[RPBE on r²SCAN geometries] β-Si3N4(10-10) (bare, then 2 N exchanged for 3 O, 3.0/nm²), recoil ejection of SiO3 from the surface, outward normal recoil on the SiO3 moiety as a whole, bridging ligands shared with neighbours included, surface coordination 1 Si-N/3 O-Si, Si 1.04 Å down from the highest atom, 1.32 nm² surface cell, 0 K (remark: not checked against measurements): energy cost of removing a neutral SiO3 group with both fragment and surface held rigid = 15.68 eV
[PBEsol] OH-terminated monoclinic HfO2(001) (7.6 bridging OH nm⁻²), band of the O-H stretch of hydrogen-bonded OH bonded to two Hf (4 modes per cell), 1.1 nm² supercell (remark: not checked against measurements; rough, from few k-points): infrared intensity per cell, sum of the two in-plane polarizations = 5300 km/mol
[r²SCAN on r²SCAN+rVV10 geometries] Y_Ti at the 90° head-to-tail (101) DW in tetragonal PbTiO3, DW area 89 Å² per defect, defect charge state -1, frac. coords. (0.5, 0.5, 0.5) in the nonpolar parent cell (remark: not checked against measurements; a lower bound): Eb of the pristine domain wall (same wall area) = 0.047 eV
[optB86b-vdW on r²SCAN geometries] IrSi (space group Pnma), point defect Na_Si, rich limits from the elemental reference phases or the onset of spontaneous vacancy formation, neglecting secondary compound phases (remark: not checked against measurements; may not be converged with the cell's size): Na impurity formation energy in the Ir-rich limit, referenced to bulk Na = 2.22 eV, Na impurity formation energy in the Si-rich limit, referenced to bulk Na = 3.51 eV
[optB86b-vdW on r²SCAN geometries] Ni2Al3 (space group P-3m1), W on Al's site, the lowest of the inequivalent sites (remark: not checked against measurements): dissolution energy of W with elemental bulk W and Al as reference states = 2.53 eV
[BEEF-vdW on rev-vdW-DF2 geometries] hydroxylated α-Al2O3(0001) slab with 15.3 bridging OH per nm² of surface, ordered monolayer of the aminosilane C15H36N2Si (O-H* + R-SiMe2(NMe2) → O-SiMe2R* + HNMe2, R = 11-aminoundecyl) (remark: this kind of calculation missed its lab check): grafting density σ with minimum energy per molecule (σ = 2.04, 2.56 or 3.41) = 2.04 molecules/nm²
[PBEsol] OH-terminated α-cristobalite SiO2(101) with 4.9 single Si-OH groups per nm², band of the O-H stretch of weakly hydrogen-bonded OH bonded to Al and Si (one mode per cell) at the reacting site before the step Al-O-H* + HfCl4 → Al-O-HfCl3* + HCl (earlier: AlMe3 monomer binds at O-H and loses Me as CH4, then H2O replaces the grafted group's Me with OH, releasing CH4 (twice)), 1.6 nm² supercell (remark: such values missed their lab check in r2SCAN+rVV10): harmonic wavenumber = 3304 cm⁻¹
[TASK on r²SCAN+rVV10 geometries] MoSe2 (2H polytype, P63/mmc) containing 6.7×10²⁰ Ge atoms per cm³ on 2.08% of its Se lattice sites, layered bulk, neutral dopants in a periodic supercell, undoped r2SCAN+rVV10 lattice parameters, without SOC (remark: not checked against measurements): doping-induced shift of the lowest sublevel of the split valence band edge = -0.077 eV, Bloch spectral weight of the lowest level of the split VBM = 82 %, change in energy with doping of the next-to-lowest level arising from valence band edge splitting = 0.644 eV, VBM spectral weight (second split component from the bottom) = 16 %
[HSE06] Hf0.5Zr0.5O2:Ag (Pca2₁, 6.25% cation-site substitution, 4.69% of O sites vacant for charge balance), fully relaxed Hf15Zr15Ag2O61 supercell, one special quasi-random structure (remark: not checked against measurements): calculated VBM–CBM gap (counting any defect levels) = 4.05 eV
[rev-vdW-DF2] the reaction Rh(EtCp)(cod)* → Rh(cod)* + (EtCp)* on Rh(111) precovered with 5.7 CO per nm², 1.57 nm² cell, cod: 1,5-cyclooctadiene (remark: this method missed its lab check on clean surfaces' barriers; any barrier to entering the layer is left out; the saddle is mainly another motion than the bond's breaking): transition-state energy relative to the gas-phase reactant = -2.28 eV
[RPBE//rev-vdW-DF2] SiHCl2 adsorbed on Si-terminated TaSi2(10-12) precovered with 7.9 Br per nm², 1.53 nm² surface supercell (remark: the same calculation in rev-vdW-DF2 missed its lab check on clean surfaces; the surface itself rearranges; the layer rearranges into a higher form than its reference, and a lower one may exist; the layer has a lower arrangement that the search missed; may include a further rebuilding of the surface): formation energy (gas-phase references: HCl, SiH4, H2) = 0.29 eV
[rev-vdW-DF2] clean Mo(110) surface, band of the C-H stretch of CH3 bonded to Al and Mo (the lower in wavenumber of 2 such; one mode per cell) at the reacting site after the step AlHMe2 → AlMe2* + H*, 1.1 nm² supercell (remark: such values missed their lab check in r2SCAN+rVV10; the product may have lower forms): harmonic wavenumber = 2646 cm⁻¹